Computed values

At the DFT-r2SCAN level, Fe₂Co₂Ge [R3̄m] shows a ρ_calc of 8.63 g/cm^3, a signed distance to the hull of all other phases (positive above) of 54 meV per atom, an atomization energy per atom of 4.66 eV per atom and an electronic DOS g(E_F) of 0.44 per eV per atom.
At the DFT-PBEsol level, Ti₃VC₄ [Cmmm] shows a ρ_calc of 5.26 g/cm^3, a signed distance to the hull of all other phases (positive above) of 12 meV per atom and an electronic DOS g(E_F) of 0.31 per eV per atom.
According to DFT-r2SCAN, Mn₄Sb₃Te [P6̄m2] has a ρ_calc of 6.56 g/cm^3, a signed distance to the hull of all other phases (positive above) of 49 meV per atom, an atomization energy per atom of 3.13 eV per atom and an electronic DOS g(E_F) of 0.37 per eV per atom.
According to DFT-r2SCAN, Bi₁₂In₃CrO₂₈ [P1] has a ρ_calc of 8.55 g/cm^3, a signed distance to the hull of all other phases (positive above) of 71 meV per atom and an atomization energy per atom of 4.00 eV per atom.
At the DFT-r2SCAN level, Pd₈AgAu₂ [C2/m] shows a ρ_calc of 13.10 g/cm^3, a signed distance to the hull of all other phases (positive above) of 15 meV per atom, an atomization energy per atom of 3.91 eV per atom and an electronic DOS g(E_F) of 1.02 per eV per atom.
According to DFT-r2SCAN, TbNi₂P₂ [I4/mmm] has a ρ_calc of 8.05 g/cm^3, a signed distance to the hull of all other phases (positive above) of -13 meV per atom and an electronic DOS g(E_F) of 0.31 per eV per atom.
At the DFT-r2SCAN level, Ni₂ZrGe [P2₁/c] shows a ρ_calc of 8.19 g/cm^3, an atomization energy per atom of 5.32 eV per atom and an electronic DOS g(E_F) of 0.408 per eV per atom.
In the lab, InVO4 (phase not stated) shows a density of 4.61 g/cm³ (crystalline phase). According to DFT-r2SCAN, indium vanadate [P1̄] has a ρ_calc of 5.61 g/cm^3, a signed distance to the hull of all other phases (positive above) of 54 meV per atom and an atomization energy per atom of 5.30 eV per atom.